First-principles data

Compound	Space group	Method	Computed smallest direct gap [eV]
UNb2O6	C2/m	hybrid DFT (HSE06)	1.86